SCAN predicts that orthorhombic K4BiPO5 [Amm2] has a calculated band gap of 0.00 eV. PBE+SOC gives LiNbO2 [P63/mmc] (at 1.5 GPa) a mean electron mass of 1.65 m_e. MACE-MPA-0 (machine-learned potential) predicts that monoclinic Y2SiGeO7 [Cm] ([010] axis strained by -3%, remaining dimensions unchanged) has an energy relative to the unstrained cell of 6.683 meV/atom and a uniaxial stress, positive in tension of -5.144 GPa. GW (G0W0@PBE) gives ZnO a calculated smallest direct gap of 1.889 eV. In the lab, it shows a band gap of 3.35 eV (hexagonal). SCAN gives cubic SnZrO3 [Pm-3m] (lattice fixed to that of PbZrO3) a mean electron mass of 0.26 m_e. r2SCAN gives cubic InB3N4 [P-43m] a mean electron mass of 0.83 m_e. GLLB-SC gives trigonal BeZnSeTe [P3m1] ((0001)-plane biaxial strain: +1.5%) a hole mass (harmonic mean over directions) of 0.328 m_e. PET-OMat-S (machine-learned potential) predicts that monoclinic ordered Hf0.5Zr0.5O2 [P2_1/m] ((010)-plane biaxial strain: -1.2%) has an energy relative to the unstrained cell of 2.915 meV/atom and a mean in-plane stress, positive in tension of -3.455 GPa.